First-principles data

According to r²SCAN, a recoiling S atom in WS2 (2H polytype, bonded to 3 W, 150-atom cell at 0 K, at r2SCAN+rVV10's lattice, kicked along [0.7 0.3 -1 0.48], 31° from pointing at a bonded neighbour, on a line that passes 0.8 Å from the S atom 4.4 Å ahead, one trajectory after a recoil of 56.3 eV) (remark: not checked against measurements) has a stored energy of the relaxed damage of 6.50 eV.